α-cristobalite SiO2(101) with 4.9 single silanols per nm², etch step (*CH2)(*O)2SiF + CH3F(g) → (*CH2)(*O)SiF2 + *OCH3 (CH3F breaking the Si-O back bond; CH2 in place of one of the site's O neighbours), 1.63 nm² cell | RPBE//r2SCAN+rVV10 (remark: r2SCAN+rVV10 missed its lab check on barriers; a lower path may exist) | energy barrier from the adsorbed reactants to the transition state: 3.69 eV | ΔETS vs. isolated reactants: 3.63 eV | reverse barrier: 1.97 eV
H-covered Si(110) with one adatom bound to each topmost Si, etch step (*Si)(*SiH)SiBr2 + HBr(g) → (*SiH)SiBr3 + *SiH (HBr breaking the Si-Si back bond; once the site has reacted with 1 HBr), simulation box with 1.25 nm² in-plane area | r2SCAN+rVV10 (remark: this method missed its lab check on barriers; a lower path may exist) | energy barrier from the adsorbed reactants to the transition state: 1.84 eV | ΔETS vs. isolated reactants: 1.57 eV | reverse barrier: 3.75 eV